Simulation summary

bare Ta(110) surface, surface Ta atom (bonded to 10 Ta, and to O of the adsorbate; 0.1 Å above the adsorbate-free surface's top heavy atom; one of 3 alike) beside adsorbed atomic O, coverage 0.81 per nm² by RPBE ΔSCF on r2SCAN+rVV10 geometries → EB(Ta 4f7/2) (EF = 0, calibrated to one experimental line) 22.32 eV, EB(Ta 4f7/2) − EB(substrate Ta 4f7/2) 0.75 eV
isolated Ag adatom on clean m-ZrO2(-111) by r2SCAN+rVV10 → nearest-neighbor O distance at the lowest-energy site 2.27 Å, vertical adatom height in the most favourable adsorption site, referenced to the clean surface's outermost atom 1.16 Å, Bader partial charge at the energetically preferred site 0.05 e, abs(μ_spin) on the adatom (Hirshfeld, lowest site) 0.61 Bohr magnetons
amorphous Ga-Zn oxide (Ga:Zn = 1:1), Ga atom (with a share of the trapped electrons; neighbours O at 1.85, 1.88 and 2.09 Å; nearest metal Ga at 2.52 Å; 1.67 Å from the defect) at an O vacancy holding one H (charge -1; as H on metal; the missing O was bonded to 2 Ga and 1 Zn; nearest metals Ga at 1.2 Å, Ga at 1.7 Å, Zn at 2.7 Å, Ga at 3.5 Å and Zn at 3.6 Å) by HSE06 ΔSCF on r2SCAN geometries (remark: not checked against measurements; a learned potential made the glass; metals trap two of the electrons; without the cell's charged background, about 0.2 eV higher per unit of positive charge) → Ga 2p BE shift vs. mean Ga BE of the defect-free film 0.03 eV
zircon-type HfSiO4, boron substitutional on silicon neighboring a nitrogen substitutional on oxygen (BSi–NO), charge +3, spin 1/2, about C1 symmetry, nucleus: O with 1 B at 1.41 Å and 2 Hf at 2.13 to 2.34 Å, 2.58 Å from the atom with the most spin by DFT-HSE06 → ¹⁷O hyperfine coupling (Axx + Ayy + Azz)/3 -0.04 MHz, A_dip(¹⁷O) (A∥ = A_iso + 2A_dip) -1.74 MHz, ¹⁷O quadrupolar coupling constant CQ -4.43 MHz, asymmetry parameter of the electric-field-gradient (EFG) tensor 0.66, net spin within the atom's Voronoi cell 0.011 electrons, integrated p spin density inside the atomic PAW sphere 0.007 electrons